1. fcc-Cu(111)/rs-TaC(001)/fcc-Cu(111) with a 4-atomic-layer TaC film, listed from the bottom up, matched at 9:5:9 surface cells, strained by up to 1.3%, each crystal's close-packed rows turned from the last one's by 16° then 16°, the two leads aligned: r2SCAN meta-GGA (remark: an idealized interface) interlayer spacing (between the lower Cu and the TaC) 2.35 Å, shortest Cu-C distance (between the lower Cu and the TaC) 2.06 Å, shortest Cu-Ta distance (between the lower Cu and the TaC) 2.65 Å
2. L12 Al3Sc(111) / 7 atomic planes of Ti-terminated rock-salt TiN(111) / L12 Al3Sc(111) junction, listed from the bottom up, matched at 1:4:1 surface cells, strained by up to 2.3%, close-packed rows parallel, the two leads aligned: r2SCAN meta-GGA (remark: an idealized interface) interlayer spacing (between the lower Al3Sc and the TiN) 2.32 Å, shortest Al-N distance (between the lower Al3Sc and the TiN) 3.81 Å, shortest Al-Ti distance (between the lower Al3Sc and the TiN) 2.82 Å, shortest Sc-Ti distance (between the lower Al3Sc and the TiN) 3.00 Å